Simulation summary

Within SevenNet-l3i5 (machine-learned potential), Ta2NbMoC3 in R3m is found to have a C44 of 89.41 GPa, a Poisson's ratio (Hill) of 0.335, a longitudinal sound velocity v_l (polycrystalline) of 5.849 km/s, a v_t (polycrystal) of 2.910 km/s and a Θ_D (elastic) of 419.9 K.
Ti2Pt2TlSb in I-42d was studied in PBEsol, where its formation energy from the elements equals -0.63 eV/atom.
Within r2SCAN+rVV10, ordered Sc0.5In0.25Ga0.25N in R3m is found to have a formation energy from the elements of -1.17 eV/atom.
Within MACE-MPA-0 (machine-learned potential), In4Al3As2Sb5 in R3m is found to have a C44 of 17.06 GPa, a Poisson's ratio (Hill) of 0.309, a H_V (empirical estimate) of 3.029 GPa, a longitudinal sound velocity v_l (polycrystalline) of 3.845 km/s, a v_t (polycrystal) of 2.023 km/s and a Θ_D (elastic) of 213.4 K.